Simulation summary

| formula | space group | case | method | remark | result |
|---|---|---|---|---|---|
| Ca2In8Sn | Cmmm | Sr substituting for Ca, 1 in 6 | GGA-PBEsol | - | average DOS within approximately ±0.4 eV of the Fermi level 0.493 states/eV per atom |
| MoAs2 | C2/m | - | GGA-PBEsol | - | average DOS within approximately ±0.4 eV of the Fermi level 0.389 states/eV per atom |
| Ba2Mg2AlGa | Imma | - | MGGAC | - | average DOS within approximately ±0.4 eV of the Fermi level 0.650 states/eV per atom |
| cubic Ba4LaSn3O12 | Im-3m | neutral barium vacancy (V(Ba)), 40-atom cell | vdW-DF | - | average DOS within approximately ±0.4 eV of the Fermi level 0.757 states/eV per atom |
| orthorhombic Ba3Ag8 | Immm | - | GGA-PBEsol | doubtful: it relaxed to a cell whose proportions differ from the given one's by over 8% | average DOS within approximately ±0.4 eV of the Fermi level 0.384 states/eV per atom |
| tetragonal NbAuAl | I4mm | - | TM | - | average DOS within approximately ±0.4 eV of the Fermi level 0.491 states/eV per atom |
| tetragonal Rh2NiAl3 | P4/mmm | - | r²SCAN+rVV10 | - | average DOS within approximately ±0.4 eV of the Fermi level 0.368 states/eV per atom |
| orthorhombic HfTa2SiGe | Pmc21 | - | AM05 | - | average DOS within approximately ±0.4 eV of the Fermi level 0.322 states/eV per atom |
| cubic TiMoCoAl | F-43m | niobium replacing titanium (Nb(Ti)), 25% Nb | DFT-LDA | - | average DOS within approximately ±0.4 eV of the Fermi level 1.460 states/eV per atom; near-EF spin polarization -0.15 %; total spin moment per cell 4.126 Bohr magnetons; highest spin magnetic moment among all atomic sites 0.648 Bohr magnetons |
| ZnIn5Te8 | C2 | neutral Zn interstitial, 28-atom cell | GGA-PBEsol | doubtful: a reported test of magnetic order or of stability may not show what is said of it | average DOS within approximately ±0.4 eV of the Fermi level 0.160 states/eV per atom |
| tetragonal Pt2CoNi3Cu2Ru8 | I4mm | - | r²SCAN | - | average DOS within approximately ±0.4 eV of the Fermi level 1.147 states/eV per atom; near-EF spin polarization 0.91 %; highest spin magnetic moment among all atomic sites 1.912 Bohr magnetons |
| Y5Sc3 | P4mm | neutral Sc-on-Y antisite (site 2 of 4), 32-atom cell | r²SCAN | - | average DOS within approximately ±0.4 eV of the Fermi level 1.746 states/eV per atom |
| CaPdCd | Pnma | neutral Pd-on-Cd antisite, 24-atom cell | r²SCAN | - | average DOS within approximately ±0.4 eV of the Fermi level 0.383 states/eV per atom |
| YSi2 | P6/mmm | Pd substituting for Si, 1 in 16 | r²SCAN+SOC | - | average DOS within approximately ±0.4 eV of the Fermi level 0.407 states/eV per atom |
| hexagonal Hf5TiN6 | P-6m2 | neutral titanium vacancy (V(Ti)), 48-atom cell | mBEEF | - | average DOS within approximately ±0.4 eV of the Fermi level 0.253 states/eV per atom |
| tetragonal Hf4CuZn | P4/mmm | iron replacing copper (Fe(Cu)), 1 in 4 | BEEF-vdW | - | average DOS within approximately ±0.4 eV of the Fermi level 0.698 states/eV per atom; near-EF spin polarization -1.94 %; total spin moment per cell 0.495 Bohr magnetons; highest spin magnetic moment among all atomic sites 1.088 Bohr magnetons |